Calculated properties

| crystal | symmetry | case | method | substitution energy E_sub [eV] |
|---|---|---|---|---|
| Ga2AlAs3 | Imm2, #44 | Zn atom occupying a Ga lattice site, site fraction 1/10 | DFT-PBEsol | 0.79 |